Computed values

intermetallic Gd2Rh3Al in R-3m, no. 166 was studied in r2SCAN, where its net moment equals 2.38 μB per atom. C4H7BrINS2 in Cc, no. 9 was studied in ωB97X, where its calculated smallest direct gap equals 8.357 eV.